DFT results

Calculations on In$_2$Ir$_2$Mg$_3$ in R$\bar{3}$m with r2SCAN yield a shortest Ir–In bond length of 2.67 angstrom, a shortest Mg–Ir bond length of 2.67 angstrom and a distance between nearest magnesium atoms of 2.91 angstrom.
Calculations on PdSb$_3$ in Im$\bar{3}$ with r2SCAN+rVV10 yield a shortest Pd–Sb bond length of 2.69 angstrom.
Calculations on Ra2NpN3 in Cmme with r2SCAN yield a shortest Np–N bond length of 1.96 angstrom and a shortest Ra–N bond length of 2.96 angstrom.
Calculations on Al$_{14}$Ta in P4$_2$/mnm with r2SCAN yield a distance between nearest aluminum atoms of 2.61 angstrom and a shortest Ta–Al bond length of 2.70 angstrom.
With r2SCAN, we obtain for Al$_2$Ga$_2$Rh$_3$ in R$\bar{3}$m a shortest Rh–Al bond length of 2.52 angstrom and a shortest Rh–Ga bond length of 2.52 angstrom.
With r2SCAN+U, we obtain for Co$_2$Sr$_2$O$_5$ in P1 a shortest Co–O bond length of 1.81 angstrom and a shortest Sr–O bond length of 2.41 angstrom.
With r2SCAN, we obtain for Ti4NiGa3 in Pmm2 a shortest Ti–Ni bond length of 2.47 angstrom, a shortest Ni–Ga bond length of 2.49 angstrom, a distance between nearest gallium atoms of 2.53 angstrom and a shortest Ti–Ga bond length of 2.65 angstrom.
With r2SCAN, we obtain for Sr2Pd3GaSb4 in P-4m2 a shortest Pd–Sb bond length of 2.64 angstrom, a shortest Ga–Sb bond length of 2.76 angstrom and a shortest Sr–Sb bond length of 3.56 angstrom.